* α-Al2O3, defect pair of Y incorporated on the Al sublattice and N incorporated on the O sublattice, charge 0, spin 1/2, about C1 symmetry, nucleus: Al with 5 O at 1.86 to 2.01 Å and 1 N at 1.99 Å, 1.99 Å from the atom with the most spin: hybrid DFT (HSE06) (remark: the isotropic part lacks core polarization) smallest-magnitude principal value of the ²⁷Al hyperfine tensor -11.2 MHz, intermediate-magnitude principal value of the ²⁷Al hyperfine tensor -16.1 MHz, ²⁷Al principal hyperfine constant A_ii (largest in magnitude) -16.2 MHz
* hexagonal NbSi2 (niobium silicide) [P6222], phosphorus trapped by the silicon vacancy, P neighboring 5 Nb and 7 Si, vacancy creation included, reference states: P2(g) for added P, elemental silicon for removed Si: PBEsol on rescaled r2SCAN geometries (remark: not checked against measurements) solution energy E_sol excluding zero-point energy -1.27 eV, solution energy including r2SCAN zero-point energy -1.24 eV
* Cl-doped wurtzite CdS (P6₃mc) with 6.25% of the S sites replaced by Cl (1.2×10²¹ cm⁻³), neutral dopant repeated periodically, cell clamped at the dopant-free r2SCAN+rVV10 lattice, SO coupling ignored: TASK on r2SCAN geometries (remark: the same calculation in HSE06 missed its lab check) optical band gap widening of the undoped host with the same number of electrons in the rigid-band model 1.312 eV, optical effective mass of the undoped host in the rigid-band approximation at the same electron concentration 0.530 m0, unscreened plasmon energy of the undoped host at matched electron density in the rigid-band approximation (RBA) 1.80 eV
* reaction Ni(dmap)2(g) + 2 AlH(CH3)2(g) → Ni(s) + 2 Al(dmap)(CH3)2(g) + H2(g), dmap: 1-dimethylamino-2-propoxide: CCSD(T) with measured sublimation enthalpies reaction enthalpy ΔH at T = 298 K -4.68 eV
* intermediate along the protonolysis pathway RhF6(g) + CH3SH(g) → Rh(CH3S)F5(g) + HF(g), quartet, whose only reacting bonds are the old Rh-F and the new H-F: ωB97X-D3(BJ) d(Rh–F) for the bond broken by the reaction 2.12 Å, bond order (Mayer) of the Rh–F bond broken on going from reactants to products 0.37, d(H–S) for the bond broken by the reaction 4.82 Å, bond order (Mayer) of the H–S bond broken on going from reactants to products 0.00, Rh-S internuclear distance for the bond formed in going from reactants to products 3.34 Å, MBO of the Rh–S bond that forms in the reaction 0.02
* perovskite-type KTaO3 in which niobium replaces 6 of the tantalum atoms in 8 formula units, one special quasirandom structure, relaxed to σ = 0, space group Cm, pseudocubic a ≤ b ≤ c, single-domain, T = 0 K, constant strain: DFT (LDA) (remark: the same calculation in r2SCAN+rVV10 missed its lab check; seems to include a switch that may be irreversible; the cell is polar, so this may be a frozen ferroelectric's response; one mode may be slightly unstable; the soft mode is very sensitive to the pseudopotentials) large-signal permittivity along b over ±1 MV/cm 229, induced polarisation along the b axis at 1 MV/cm, in the stiffer sense 7.55 μC cm⁻², dielectric energy density at 1 MV/cm applied in the less easily polarised sense of the b axis 3.20 J/cm³, b-axis polarisation at 1 MV/cm relative to zero field (softer sense) 32.79 μC cm⁻², stored energy density ∫E dP from 0 to 1 MV/cm along b, on the softer side of the P–E curve 2.87 J/cm³
* MgF2(110), reaction Mg* + 2 F* + NMe3(g) → Mg vacancy + MgF2(NMe3)(g) at a top Mg atom (originally bonded to 5 F), 1.58 nm² cell: r2SCAN+rVV10 (remark: not checked against measurements) overall energy of reaction per atom etched 4.83 eV
* clean (110) surface of molybdenum, surface Mo atom (bonded to 10 Mo, and to Si and I of the adsorbate; 0.1 Å above the adsorbate-free surface's top heavy atom; one of 3 alike) beside reacted SiI4 (split into Si (on Mo) and 4 × I (on Mo)), adsorbate coverage of 0.89 per nm²: r2SCAN ΔSCF on r2SCAN+rVV10 geometries (remark: its lab check passed, but had no case like this; other products may be lower) Mo 3d5/2 BE (vs. E_F, one-point calibration to experiment) 227.76 eV, ΔBE(Mo 3d5/2) vs. the substrate peak -0.13 eV, initial-state contribution to the substrate-referenced molybdenum 3d5/2 binding-energy shift -0.08 eV, ΔBE_final(Mo 3d5/2) vs. substrate peak -0.05 eV